Si (Fd3̄m), [111] tensile test under a steady hydrostatic tensile preload of 2 GPa, otherwise free to deform, stress and strain zeroed after preloading | r²SCAN (remark: not checked against measurements) | ideal tensile strength (first peak of the true stress) 19.1 GPa | engineering tensile strain at the peak stress 17.5 %
AlN (P63mc), wurtzite structure, in tension along [2-1-10], other stresses relaxed | HSE06 on r²SCAN geometries (remark: the same calculation in r2SCAN missed its lab check) | ideal tensile strength (estimated at r2SCAN's peak strain) 36.3 GPa